V4InC2Sb in P-6m2, Zn substituting for In, 1 in 4
functional: DFT-LDA
DOS within ~0.4 eV of E_F: 0.793 states/eV per atom